Simulation summary

When zinc blende AlN with Er on 25% of the cation sites (stress-free, one quasi-random Al36Er12N48 cell) is calculated with HSE06 on r²SCAN+rVV10 geometries (remark: not checked against measurements), the energy relative to the wurtzite-type (B4) structure is 116.8 meV per formula unit.
We ran PBEsol on rocksalt-phase GaN, O on 6.25% of anion sites, compensating cation vacancies on 2.08% of cation sites (Ga$_{47}$N$_{45}$O$_3$ supercell, zero stress) (remark: the same calculation in r2SCAN+rVV10 missed its lab check) and found that its energy relative to the wurtzite-type (B4) structure is 801.1 meV per formula unit.
We ran r²SCAN+rVV10 on zinc blende AlN with Mg on 25% of the cation sites and Ta on 12.5% of the cation sites (stress-free, one quasi-random Al30Mg12Ta6N48 cell) (remark: not checked against measurements) and found that its energy relative to the wurtzite-type (B4) structure is 91.9 meV per formula unit.
We ran r²SCAN+rVV10 on GaN in the flat-layer P6_3/mmc-type hexagonal structure (planarity imposed), with Mg on 25% and Ti on 25% of cation sites (zero pressure, one Ga$_{24}$Mg$_{12}$Ti$_{12}$N$_{48}$ SQS) (remark: not checked against measurements) and found that its energy relative to the wurtzite-type (B4) structure is 143.7 meV per formula unit.
We ran r²SCAN+rVV10 on Al$_{0.75}$Sc$_{0.25}$N with 2.08% cation-site In doping in the layered-hexagonal (h-BN-type) phase, layers held planar (zero pressure, one Al$_{35}$Sc$_{12}$InN$_{48}$ SQS) (remark: not checked against measurements) and found that its energy relative to the wurtzite-type (B4) structure is 124.4 meV per formula unit.
We ran r²SCAN+rVV10 on zinc blende AlN with B on 25% of the cation sites (stress-free, one quasi-random Al36B12N48 cell) (remark: not checked against measurements) and found that its energy relative to the wurtzite-type (B4) structure is 65.3 meV per formula unit.
We ran LDA on Mg/Si co-doped zinc-blende AlN (16.7% Mg and 16.7% Si, as fractions of cation sites) (zero pressure, one Al$_{32}$Mg$_8$Si$_8$N$_{48}$ SQS) (remark: not checked against measurements) and found that its energy relative to the wurtzite-type (B4) structure is 22.2 meV per formula unit.
When rock salt Al0.67Sc0.33N with In on 16.7% of the cation sites (stress-free, one quasi-random Al24Sc16In8N48 cell) is calculated with r²SCAN+rVV10 (remark: this method missed its lab check), the energy relative to the wurtzite-type (B4) structure is 165.1 meV per formula unit.
When Al$_{0.67}$Sc$_{0.33}$N with 16.7% cation-site B doping in the layered-hexagonal (h-BN-type) phase, layers held planar (zero pressure, one Al$_{24}$Sc$_{16}$B$_8$N$_{48}$ SQS) is calculated with r²SCAN+rVV10 (remark: not checked against measurements), the energy relative to the wurtzite-type (B4) structure is 188.5 meV per formula unit.
We ran r²SCAN+rVV10 on rock-salt GaN doped with 8.33 at.% Y (cation basis) (zero pressure, one Ga$_{44}$Y$_4$N$_{48}$ SQS) (remark: this method missed its lab check) and found that its energy relative to the wurtzite-type (B4) structure is 745.7 meV per formula unit.
We ran LDA on layered hexagonal (held flat) Ga0.75Sc0.25N with Y on 8.33% of the cation sites (stress-free, one quasi-random Ga32Sc12Y4N48 cell) (remark: not checked against measurements) and found that its energy relative to the wurtzite-type (B4) structure is 200.9 meV per formula unit.
We ran r²SCAN+rVV10 on hexagonal AlN (layered, sheets fixed flat) with an average In cation-site occupancy of 8.33% and the dopants limited to every second layer perpendicular to c (Al$_{44}$In$_4$N$_{48}$ supercell, zero stress) (remark: not checked against measurements) and found that its energy relative to the wurtzite-type (B4) structure is 281.3 meV per formula unit.
We ran PBEsol on Mg/Ta co-doped zinc-blende AlN (8.33% Mg and 4.17% Ta, as fractions of cation sites) (zero pressure, one Al$_{42}$Mg$_4$Ta$_2$N$_{48}$ SQS) (remark: not checked against measurements) and found that its energy relative to the wurtzite-type (B4) structure is 87.7 meV per formula unit.
We ran r2SCAN on AlN with 41.7% cation-site Y doping in the layered-hexagonal (h-BN-type) phase, layers held planar (zero pressure, one Al$_{28}$Y$_{20}$N$_{48}$ SQS) (remark: not checked against measurements) and found that its energy relative to the wurtzite-type (B4) structure is 162.6 meV per formula unit.
We ran r2SCAN on layered hexagonal (held flat) GaN with Sc on 50% of the cation sites, with the dopants filling whole columns along c (stress-free, Ga24Sc24N48 cell) (remark: not checked against measurements) and found that its energy relative to the wurtzite-type (B4) structure is 97.2 meV per formula unit.
When layered hexagonal (held flat) ZnO with Na on 4.17% of the cation sites and Sc on 4.17% of the cation sites (stress-free, one quasi-random Zn44Na2Sc2O48 cell) is calculated with r²SCAN+rVV10 (remark: not checked against measurements), the energy relative to the wurtzite-type (B4) structure is 78.2 meV per formula unit.